DFT results

## CsScTe2 in P63/mmc
rev-vdW-DF2 results
mean electron mass: 0.55 electron masses

## rhombohedral In6WO12 in R-3, No. 148, ε_biax = +0.8% in the (10-10) plane
DFT (r2SCAN) results
mean electron mass: 0.26 electron masses